{"compound": "InGaZnO4 quenched into the amorphous state at 270 K ps⁻¹", "system": "Zn atom (bonded to 4 O; 2.38 Å from the defect) at interstitial H (charge +1; as a hydroxyl; nearest metals Ga at 2.4 Å, Zn at 2.4 Å, Zn at 2.6 Å, Zn at 2.9 Å and Zn at 3.2 Å)", "method": "HSE06 on r2SCAN geometries", "remark": "such values missed their lab check; a learned potential made the glass", "⁶⁷Zn NQCC (C_Q) [MHz]": -21.3}